formula	system	functional	remark	atoms-in-molecules (AIM) charge on C in the ground state [e]	Bader charge of C with the core hole (hole charge included) [e]	core-hole-induced increase in the adsorbate's Bader electron count (overestimates CT)	initial-state ΔBE(C 1s) range across like atoms (max − min) [eV]
dried amorphous SiO2 surface with strained, exposed Si and a free OH density of 1.4 nm⁻²	C atom (bonded to 3 C and Hf; one of 2 alike) of intact adsorbed Hf(MeCp)2Me(OMe), coverage 0.69 per nm²	r2SCAN on r2SCAN+rVV10 geometries	one small patch, and a learned potential made the glass; the surface is metastable, as it has a lower form	-0.13	-1.27	0.08	0.32